Simulation summary

| compound | symmetry | case | theory | remark | result |
|---|---|---|---|---|---|
| diamond-cubic Ge | Fd-3m | Ta_{Ge}, 1×10²⁰ cm⁻³ defects in the +1 charge state, Ta displaced on relaxation into an interstitial–vacancy-like pair, without phonon–carrier scattering | HSE06 (partly with r2SCAN force constants) + T-matrix and Boltzmann transport | the same calculation in r2SCAN missed its lab check on dopants that give free carriers; from a small supercell, whose images affect the defect strongly | phonon thermal conductivity degradation (T = 300 K) 54 %; increase in thermal resistivity at 300 K 18 m K/kW |
| hydroxylated anatase TiO2(001) at a terminal OH coverage of 4.7 nm⁻² | - | surface Ti atom (bonded to 4 O, and to 2 F of the adsorbate; 1.6 Å below the adsorbate-free surface's top heavy atom) beside reacted NF3 (split into NO (with O from the slab, with no bond to the surface) and 3 × F (on Ti)), adsorbate coverage of 0.78 per nm² | PBEsol ΔSCF on r2SCAN+rVV10 geometries | its lab check passed, but had no case like this; the real surface's full reconstruction is left out; other products may be lower; less sure for a transition metal in a compound | Ti 2p3/2 BE shift from the substrate signal 0.16 eV |
| amorphous multicomponent oxide with In, Ga and Zn cations in a mole ratio of 1:1:2 | - | O atom (bonded to 1 In, 1 Ga and 1 Zn; to 1 In, 1 Ga and 2 Zn without the defect; 3.33 Å from the defect) at interstitial H (charge -1; as H on metal; nearest metals Zn at 1.6 Å, Ga at 1.8 Å, Zn at 2.9 Å, Ga at 3.0 Å and Ga at 3.3 Å) | HSE06 on r2SCAN geometries | such values missed their lab check; a learned potential made the glass; usually not the lowest form at this charge; includes a lasting rearrangement of the glass | ¹⁷O quadrupole coupling constant (C_Q) 4.73 MHz |
| vacancy-compensated Ca-doped Pca2₁ Hf0.5Zr0.5O2, Ca on 6.25% of cation sites and vacancies on 3.12% of O sites | - | 0% biaxially strained (001) film, disorder represented by a single Hf15Zr15Ca2O62 SQS, concerted polarization flip via Pbcm as the oxygens pass between cations from one side of their plane to the other | DFT-PBEsol | the same calculation in r2SCAN+rVV10 missed its lab check; real films switch at far lower fields | E_c (intrinsic, max. path slope, forward) 18.2 MV/cm; homogeneous-switching coercive field from the path's steepest slope, backward 18.3 MV/cm |
| bixbyite In2O3 | Ia-3 | C on O's site, net spin 1 μB at charge +3 and 0 μB at charge +2 | hybrid DFT (HSE06) | it has rearranged away from the named sites; a lower state was found; one charge is never the lowest (negative U); the host also self-traps holes; such energies were too low in their lab check | vertical photoluminescence energy for hole capture at charge +2 0.59 eV |
| reaction Ru(hfac)2(CO)2* → Ru(CF3C(O)CC(CF3)O)(hfac)(CO)2* + H* on Ru(0001) precovered with 3.8 NH per nm² | - | 1.59 nm² cell, hfac: hexafluoroacetylacetonate | optB88-vdW//rev-vdW-DF2 | the same calculation in rev-vdW-DF2 missed its lab check on clean surfaces' barriers | activation energy from the adsorbed reactant 0.92 eV; E_TS(covered) − E_TS(clean), both relative to the gas phase 0.21 eV |
| indium zinc oxide (amorphous, 2 In per 1 Zn) | - | In atom (bonded to 5 O; 2.94 Å from the defect) at an O vacancy (charge +2; the missing O was bonded to 4 In; nearest metals In at 2.4 Å, In at 2.4 Å, In at 2.7 Å, In at 2.9 Å and Zn at 3.6 Å) | LAK on r2SCAN geometries | such values missed their lab check, which had only other elements; a learned potential made the glass | ¹¹⁵In NMR quadrupolar coupling parameter C_Q 438 MHz |
| normal Si-O bond close to the Si(001)/HfSiO4 interface | - | 0.1 Å into the Si from interface 1, the upper (001) face of Si against HfSiO4, total charge 0, reaction: among the atoms of Si-O + H2O, a step that breaks O-H and forms Si-O and O-H | r2SCAN + harmonic transition-state theory | one path at one site in one model; a more direct path may be much lower; only H's modes are counted; no tunnelling; not checked against measurements | KIE (k_H/k_D) of the forward reaction at 125 °C 1.4; KIE (k_H/k_D) of the forward reaction at 400 °C 1.4; KIE (k_H/k_D) of the reverse reaction at 125 °C 1.3; KIE (k_H/k_D) of the reverse reaction at 400 °C 1.3 |
| O vacancy in the vicinity of the a-Al2O3/a-ZrO2 interface | - | z = 5.2 Å into a-Al2O3 (z = 0 at interface 1), bonding neighbors: 3 Al | TASK | one site in one model; shallow levels aren't counted; a nearby site is lower; a lower state of another sort isn't counted; a lower structure may be missing | stable charge state at the a-ZrO2 VBM 2 e; stable charge state with the Fermi level at the conduction band minimum of a-ZrO2 0.00 e |
| diamond-structure Si (Fd-3m) in which Mn replaces 0.781% of the atoms (N_Mn = 3.9×10²⁰ cm⁻³) | - | periodically doped with neutral impurities, r2SCAN cell parameters from before doping, excluding SOC | LAK on r2SCAN geometries | not checked against measurements; the valence band edge is ill-defined | computed average energy of the second-lowest in-gap majority-spin Mn d state, referenced to the valence band maximum 0.64 eV; computed bottom of the second-lowest majority-spin Mn d level in the gap (above the valence band edge) 0.60 eV; computed top of the second-lowest majority-spin Mn d level in the gap (above the valence band edge) 0.76 eV; occupation of the second-lowest majority-spin Mn d level in the band gap 0.0 %; share on Mn of the second-lowest majority-spin Mn d level in the gap 29 % |
| GaSb (F-43m) with 6.25% of the Sb atoms replaced by S (1.1×10²¹ cm⁻³) | - | periodic dopant array, charge state q = 0, cell fixed to the undoped r2SCAN+rVV10 lattice, no SOC | DFT (r2SCAN) | the same calculation in HSE06 missed its lab check | computed dopant-induced band-gap change ΔE_g between host-derived band edges -0.314 eV |
| Ge_2O≡Ge dangling bond near the Ge(001)/Al2O3 interface | - | 0.3 Å into the Ge from interface 2, the lower (001) face of Ge against Al2O3, total charge 0, reaction: Ge-H → bare Ge + H on a nearby anion | r2SCAN + harmonic transition-state theory | one path at one site in one model; only H's modes are counted; no tunnelling; not checked against measurements | KIE (k_H/k_D) of the forward reaction at 125 °C 2.2; KIE (k_H/k_D) of the forward reaction at 400 °C 1.7 |
| polar orthorhombic ZrO2 (space group Pca2_1) with 3.12% of the cations replaced by La and 3.12% by V | - | stress-free cell, one SQS of composition Zr30LaVO64, uniform +P to -P reversal, polar ↔ spacer layers | r2SCAN+rVV10 | not checked against measurements | polarisation switching barrier 22.8 meV per formula unit; ΔE between final and initial polarization states, E_final − E_initial, with dopants kept on their original sites -1.1 meV per formula unit; P_s along c (ΔP/2) 47.3 μC cm⁻² |
| amorphous multicomponent oxide with In, Ga and Zn cations in a mole ratio of 2:3:1 | - | Ga atom (neighbours O at 1.81, 1.87 and 1.89 Å; H at 1.61 Å; nearest metal Zn at 3.01 Å; 1.61 Å from the defect) at an O vacancy holding one H (charge +1; as H on metal; the missing O was bonded to 2 In, 1 Ga and 1 Zn; nearest metals Ga at 2.1 Å, In at 2.2 Å, Zn at 2.3 Å, In at 2.9 Å and Ga at 3.5 Å) | LAK ΔSCF on r2SCAN geometries | not checked against measurements; a learned potential made the glass; without the cell's charged background, about 0.2 eV higher per unit of positive charge | Ga 2p core-level binding energy shift relative to the Ga average in the defect-free film -0.60 eV |
| gallium zinc oxide (amorphous, 1 Ga per 1 Zn) | - | O atom (bonded to 1 Ga and 2 Zn; 3.56 Å from the defect) at interstitial H (charge -1; as H on metal; nearest metals Zn at 1.6 Å, Ga at 2.1 Å, Ga at 2.4 Å, Zn at 3.0 Å and Zn at 3.1 Å) | DFT (r2SCAN) | such values missed their lab check; a learned potential made the glass; usually not the lowest form at this charge | ¹⁷O quadrupole coupling constant (C_Q) 5.03 MHz; EFG asymmetry parameter η 0.48 |
| an N vacancy near the interface of amorphous Al2O3 on amorphous Si3N4 | - | 4.1 Å into the amorphous Si3N4 from interface 2, at a site bonded to 2 Si | HISS | one site in one model; the glass itself may hold the carrier; its rebonding leaves an atom further out short of a bond; not converged with the cell's size; the same calculation in HSE06 missed its lab check | defect level (+3/+1) above E_V of a-Si3N4 0.77 eV |
| elementary step SiH3Cl* → SiH3* + Cl* on NiSi(111) (Ni/Si termination) precovered with 1.9 ethylcyclopentadienyl (EtCp) per nm² | - | 1.54 nm² of surface per periodic cell | harmonic transition-state theory on optB88-vdW//rev-vdW-DF2 | the same calculation in rev-vdW-DF2 missed its lab check on clean surfaces' barriers; an adsorbed state may be short-lived | log10 k_f(200 °C) in s⁻¹ 10.3; log10 k_f(300 °C) in s⁻¹ 10.6; log10 k_f(400 °C) in s⁻¹ 10.8 |
| non-crystalline Al2O3 carrying 7.2 OH per nm² of surface | - | C atom (in a molecule with no bond to the surface; bonded to 3 H and Hf; one of 2 alike) of intact adsorbed HfCp2Me2, adsorbate coverage of 0.90 per nm² | HSE06 ΔSCF on r2SCAN+rVV10 geometries | not checked against measurements; one small patch, and a learned potential made the glass; the surface is metastable, as it has a lower form | core-level C 1s binding-energy shift (relative to C bonded to 3 H and Hf in gaseous HfCp2Me2) -0.62 eV |
| the reaction Rh(CH2CHCH2)(CO)2* → Rh(CH2CHCH2)(CO)* + CO* on Al/Rh-terminated RhAl(110) precovered with 4.0 Al(CH3) per nm² | - | 1.01 nm² cell | rev-vdW-DF2 | - | Rh-C bond length in the transition state (breaking bond) 2.52 Å; ν‡ (magnitude of the imaginary frequency, fixed slab) 86 cm-1; net charge on the adsorbate at the saddle point (Bader partitioning) -1.08 e; ΔZPE‡ (forward) -0.02 eV |
| O on N's site with added H near the interface of Al2O3 on GaN(0001) | - | 0.9 Å into the GaN from its (0001) gallium-face interface with Al2O3 (interface 1) | TASK | one site in one model; shallow levels aren't counted | preferred charge state in the p-type limit (Fermi level at the GaN VBM) 2 e; most stable defect charge when the Fermi energy is at the bottom of the GaN conduction band 0.00 e |
| otherwise bare Si(001)(2×1) capped by a single Ge layer | - | band of the Ge-H stretch of GeH bonded to Ge and two Si (one mode per cell) at the reacting site after the step SiH2* → SiH* + H* (bridging neighbouring atoms of two dimers in one row (Ge and Ge)), cell covering 2.4 square nanometres | rev-vdW-DF2 | the product may have lower forms | avg. bond length (stretching bonds) 1.557 Å |
| ferroelectric LiNbO3 | R3c | Ir on Nb's site | hybrid DFT (HSE06) | - | shortest Ir–O bond length, q = -2 2.03 Å; displacement of Ir from the lattice site in charge state -2 0.18 Å |
| bare Co(0001) | - | reaction NH3 → NH2* + H* (dissociative adsorption), 0.84 nm² cell | r2SCAN+rVV10 | this method missed its lab check on barriers | activation barrier from the adsorbed state 1.07 eV; apparent barrier referenced to separated reactants 0.10 eV; reverse barrier height E_b,rev 1.04 eV |
| W | Im-3m | Ar_{i}, most favorable position, Ar 4-fold coordinated by W | DFT (r2SCAN) | - | lowest of the three local vibrational mode energies of Ar (host atoms fixed) 42 meV; intermediate ħω of the three localized Ar modes in a rigid host lattice 57 meV; highest Ar vibrational frequency ħω in the rigid-lattice approximation 57 meV |
| vacancy-compensated Mg-doped Pca2₁ Hf0.25Zr0.75O2, Mg on 6.25% of cation sites and vacancies on 3.12% of O sites | - | fully relaxed, one Zr23Hf7Mg2O62 SQS, uniform switching through the tetragonal P4_2/nmc structure | DFT-PBEsol | the same calculation in r2SCAN+rVV10 missed its lab check; real films switch at far lower fields | E_c (intrinsic, max. path slope, forward) 7.7 MV/cm; homogeneous-switching coercive field from the path's steepest slope, backward 6.0 MV/cm |
| amorphous SiC:H dielectric whose H atomic fraction is 42% (represented by Si40C44H60) | - | reaction Si-Si + H2S → Si-SH + H-Si of one molecule with one Si-Si bond, at one 2.31 Å bond picked as typical, with the attacked Si bonded to 1 H, 2 C and 1 Si, and the leaving Si to 2 C and 2 Si at angles of 103°, 113° and 114° to the bond, with the molecule beside it, before it reacts | r2SCAN+rVV10 | the glass is a bond-switching model | attacked-Si Bader charge 2.00 e; net atomic charge of the leaving Si from Bader analysis 1.64 e; Bader charge q of the S from the incoming molecule 0.08 e; Bader charge of the transferred hydrogen -0.03 e |
| hexagonal La2O3 | - | Hf_{La}-Zr_{La} complex, charge +1, spin 1/2, about Cs symmetry, nucleus: O with 1 Zr at 2.05 Å and 3 La at 2.44 to 2.80 Å, part of the defect, 2.05 Å from the atom with the most spin | hybrid DFT (HSE06) | this charge is never the stable one | isotropic hyperfine interaction with the oxygen-17 nucleus -10.8 MHz; axial component of the ¹⁷O hyperfine tensor, (A∥ − A_iso)/2 -1.44 MHz; ¹⁷O NQCC 0.82 MHz; EFG asymmetry parameter η 0.82; spin-up minus spin-down electron count in the atom's Voronoi cell 0.013 electrons; PAW-sphere s spin population of the atom 0.001 electrons |
| amorphous multicomponent oxide with In, Ga and Zn cations in a mole ratio of 1:4:1 | - | O atom (bonded to 2 Ga and 1 Zn; to 3 Ga without the defect; 1.68 Å from the defect) at an O vacancy holding one H (charge -1; as H on metal; the missing O was bonded to 2 Ga; nearest metals Ga at 1.9 Å, Ga at 2.3 Å, Zn at 2.6 Å, Ga at 2.9 Å and Zn at 3.0 Å) | DFT (r2SCAN) | not checked against measurements; a learned potential made the glass; metals trap two of the electrons, and in HSE06 such forms are almost never as stable as charge +1; without the cell's charged background, about 0.2 eV higher per unit of positive charge; with the core hole its sign may differ | O 1s XPS binding energy shift (initial-state approximation) referenced to the mean of all O sites in the defect-free film -0.51 eV; initial-state ΔBE(O 1s) vs. the same atom without the defect -0.85 eV |
| wurtzite BeO with 41.7% Zn on the cation sublattice | - | zero stress, single Be28Zn20O48 SQS, lowest-energy unconstrained switching path found, 48 f.u. reversed | DFT-PBEsol | not checked against measurements | polarisation switching barrier 48.4 meV per formula unit |
| Al2SiO5 in non-crystalline form | - | reaction Si-O + H2 → Si-H + H-O of one molecule with one Si-O bond, single site picked for low TS energy, d(Si–O) = 1.57 Å, attacked Si coordination 4 O, leaving O coordination 1 Si + 1 Al, ∠Si–O–Al = 121° | r2SCAN on r2SCAN+rVV10 geometries | barely checked against measurements; a learned potential made the glass; other bonds change too; probably about 0.2 eV too low, to judge by coupled cluster on molecules; the search is unsure in glasses with a metal; the attacked bond doesn't fully break | ΔE‡ (relative to the separated gas molecule and glass) 1.79 eV; reaction barrier measured from the molecule's most stable state beside the bond 1.57 eV |
| Mo2 N1 | I4_1/amd | Re_{Mo} | RPBE on r2SCAN geometries | not checked against measurements; the host's order may not be its lowest; the perfect host can distort, which makes this less sure; may not be converged with the cell's size | dissolution energy of Re with elemental bulk Re and Mo as reference states 0.65 eV |
| baddeleyite-type HfO2 | - | C_{O}-Ta_{Hf} complex, charge +2, spin 1/2, on the O site with 3 Hf at a mean 2.08 Å, about C1 symmetry, nucleus: Hf with 7 O at 2.04 to 2.30 Å, 3.07 Å from the atom with the most spin | PBEsol on HSE06 geometries | - | spin-up minus spin-down electron count in the atom's Voronoi cell 0.008 electrons |